Within r2SCAN with independent particles and G0W0's gap, Li2CaO2 (P-3m1) (gap: G0W0, wavelength: 193, thickness: 500) is found to have a spread of the onset of absorption between polarisations of 0.08 eV, an absorption coefficient at 193 nm of 0.00 per μm, a limiting solar efficiency of a film 500 nm thick of 0.0 %, an electronic permittivity by independent particles of 2.84 and a Abbe number of 58.9.